compound & system & functional & remark & result \\
\hline
P* on Mo(110) & - & rev-vdW-DF2 & this method missed its lab check & formation energy (reference species: PH$_{3}$(g), H$_{2}$(g)) -2.44 eV \\
CH$_{2}$C(CH$_{2}$)N on Si-terminated TaSi$_{2}$(10-12) & - & RPBE//rev-vdW-DF2 & the same calculation in rev-vdW-DF2 missed its lab check & formation energy relative to CH$_{4}$(g), NH$_{3}$(g) and H$_{2}$(g) 3.84 eV \\
fluorine interstitial defect in amorphous In-Ga-Zn oxide of metal composition In:Ga:Zn = 4:1:1 & averaged across sites, E$_{F}$ at the CBM, relative to half the F$_{2}$ energy & HSE06 (relaxed in HSE06) & a learned potential made the glass; not checked against measurements & charged-state formation energy (q = -1) -2.96 eV \\
NBN on Ir(111) & - & optB88-vdW//rev-vdW-DF2 & the same calculation in rev-vdW-DF2 missed its lab check & formation energy relative to NH$_{3}$(g), BH$_{3}$(g) and H$_{2}$(g) 0.46 eV \\